Computed values

r2SCAN+rVV10 gives SrLaAuSeS2 (Cmcm, #63) a main component Vzz of the EFG tensor at Au of 13.5 ×10²¹ V/m², a ηQ(Au) of 0.87, an absolute value of eQV_zz/h at the gold nucleus of 178 MHz and a highest Au NQR frequency of 99.6 MHz.

r²SCAN gives ErOsB2 (Pnma, #62) a main component Vzz of the EFG tensor at Os of 16.7 ×10²¹ V/m², a ηQ(Os) of 0.71, an absolute value of eQV_zz/h at the osmium nucleus of 348 MHz, a highest Os NQR frequency of 188 MHz and a main component Vzz of the EFG tensor at B of 0.37 ×10²¹ V/m².

r²SCAN gives YAuIn3 (I4mm) a main component Vzz of the EFG tensor at Au of -2.28 ×10²¹ V/m², a ηQ(Au) of 0.00, an absolute value of eQV_zz/h at the gold nucleus of 30.1 MHz and a highest Au NQR frequency of 15.1 MHz.

r²SCAN gives Rh3Pt2Ga3 (Immm) a main component Vzz of the EFG tensor at Pt of 8.37 ×10²¹ V/m² and a ηQ(Pt) of 0.97.

r²SCAN gives Th7Ir3 (P63mc, #186) a main component Vzz of the EFG tensor at Ir of 24.1 ×10²¹ V/m², a ηQ(Ir) of 0.55, an absolute value of eQV_zz/h at the iridium nucleus of 475 MHz and a highest Ir NQR frequency of 249 MHz.

r²SCAN gives YPt2GeSi (P4/nmm, #129) a main component Vzz of the EFG tensor at Si of -2.08 ×10²¹ V/m².

r2SCAN+rVV10 predicts that Na2HgSI2 (Cmcm) has a main component Vzz of the EFG tensor at Hg of -70.3 ×10²¹ V/m² and a ηQ(Hg) of 0.17.

r²SCAN gives TiRhIr (P63/mmc, #194) a main component Vzz of the EFG tensor at Ir of -5.68 ×10²¹ V/m², a ηQ(Ir) of 0.00, an absolute value of eQV_zz/h at the iridium nucleus of 112 MHz and a highest Ir NQR frequency of 56.0 MHz.

r²SCAN gives NiRh6Pt (C2/m, #12) a main component Vzz of the EFG tensor at Pt of -2.18 ×10²¹ V/m² and a ηQ(Pt) of 0.68.

r²SCAN predicts that Y3IrGa3 (C2/m, #12) has a main component Vzz of the EFG tensor at Ir of -20.7 ×10²¹ V/m², a ηQ(Ir) of 0.57, an absolute value of eQV_zz/h at the iridium nucleus of 408 MHz and a highest Ir NQR frequency of 215 MHz.

r2SCAN+rVV10 predicts that SrCaNi (P21/m, #11) has a main component Vzz of the EFG tensor at Sr of -4.98 ×10²¹ V/m², a ηQ(Sr) of 0.39, an absolute value of eQV_zz/h at the strontium nucleus of 36.7 MHz, a highest Sr NQR frequency of 6.05 MHz, a main component Vzz of the EFG tensor at Ca of -2.08 ×10²¹ V/m² and a ηQ(Ca) of 0.80.

r²SCAN gives W2Pd3Pt (Pmm2) a main component Vzz of the EFG tensor at Pt of -3.86 ×10²¹ V/m² and a ηQ(Pt) of 0.81.

r²SCAN gives La5RuPt2 (C2/m, #12) a main component Vzz of the EFG tensor at Pt of -2.21 ×10²¹ V/m² and a ηQ(Pt) of 0.91.

r2SCAN+rVV10 gives potassium diiodoaurate (KAuI2) (R-3m, #166) a main component Vzz of the EFG tensor at Au of -38.2 ×10²¹ V/m² and a ηQ(Au) of 0.00.

r2SCAN+rVV10 predicts that Ca2PtBi (P4/mmm, #123) has a main component Vzz of the EFG tensor at Pt of 10.1 ×10²¹ V/m² and a ηQ(Pt) of 0.00.

r²SCAN predicts that LiAcPt2Sn2 (P-3m1) has a main component Vzz of the EFG tensor at Pt of 12.3 ×10²¹ V/m² and a ηQ(Pt) of 0.00.

r²SCAN predicts that La2PdPtZn (P21/m, #11) has a main component Vzz of the EFG tensor at Pt of 34.5 ×10²¹ V/m² and a ηQ(Pt) of 0.92.

r²SCAN gives La4Pt3Au (Pmm2, #25) a main component Vzz of the EFG tensor at Au of 18.8 ×10²¹ V/m², a ηQ(Au) of 0.01, an absolute value of eQV_zz/h at the gold nucleus of 249 MHz and a highest Au NQR frequency of 125 MHz.

r²SCAN gives MgAg14Au (Amm2, #38) a main component Vzz of the EFG tensor at Au of 7.35 ×10²¹ V/m², a ηQ(Au) of 0.05, an absolute value of eQV_zz/h at the gold nucleus of 97.3 MHz and a highest Au NQR frequency of 48.7 MHz.

r²SCAN gives La5IrSi2 (Pnma, #62) a main component Vzz of the EFG tensor at Ir of 34.1 ×10²¹ V/m², a ηQ(Ir) of 0.69, an absolute value of eQV_zz/h at the iridium nucleus of 673 MHz and a highest Ir NQR frequency of 362 MHz.

r²SCAN gives CeIrSi3 (I4mm, #107) a main component Vzz of the EFG tensor at Ir of -10.3 ×10²¹ V/m², a ηQ(Ir) of 0.02, an absolute value of eQV_zz/h at the iridium nucleus of 203 MHz and a highest Ir NQR frequency of 101 MHz.

r²SCAN predicts that MnPd6Au (P4/mmm, #123) has a main component Vzz of the EFG tensor at Au of 1.40 ×10²¹ V/m² and a ηQ(Au) of 0.00.

r2SCAN+rVV10 predicts that BiHgO2Br (P21/m, #11) has a main component Vzz of the EFG tensor at Hg of 21.5 ×10²¹ V/m² and a ηQ(Hg) of 0.29.

r²SCAN gives Ba3Pt2Ag2Zn4 (P-3m1) a main component Vzz of the EFG tensor at Pt of 18.5 ×10²¹ V/m² and a ηQ(Pt) of 0.00.

r²SCAN gives LiPdPtGa (I-4m2, #119) a main component Vzz of the EFG tensor at Pt of 13.6 ×10²¹ V/m² and a ηQ(Pt) of 0.00.

r²SCAN gives NaPt2Ga2 (P4/mbm) a main component Vzz of the EFG tensor at Pt of -22.7 ×10²¹ V/m² and a ηQ(Pt) of 0.41.

r²SCAN predicts that Ni3Au2Zn4 (C2/m, #12) has a main component Vzz of the EFG tensor at Au of 12.7 ×10²¹ V/m², a ηQ(Au) of 0.42, an absolute value of eQV_zz/h at the gold nucleus of 168 MHz and a highest Au NQR frequency of 86.3 MHz.

r2SCAN+rVV10 predicts that Rb2AuHCl6 (I4/mmm, #139) has a main component Vzz of the EFG tensor at Au of -3.62 ×10²¹ V/m² and a ηQ(Au) of 0.00.

r²SCAN gives Fe3PtSb8 (P2/m) a main component Vzz of the EFG tensor at Pt of 13.6 ×10²¹ V/m² and a ηQ(Pt) of 0.40.

r²SCAN gives BaAu2ZnIn (I-4m2) a main component Vzz of the EFG tensor at Au of 13.6 ×10²¹ V/m² and a ηQ(Au) of 0.72.

r²SCAN gives La2Ni3IrSb4 (P-4m2, #115) a main component Vzz of the EFG tensor at Ir of -12.2 ×10²¹ V/m² and a ηQ(Ir) of 0.00.

r2SCAN+rVV10 predicts that HgGa2Se2 (R-3m) has a main component Vzz of the EFG tensor at Hg of 1.16 ×10²¹ V/m², a ηQ(Hg) of 0.00, an absolute value of eQV_zz/h at the mercury nucleus of 10.8 MHz and a highest Hg NQR frequency of 5.42 MHz.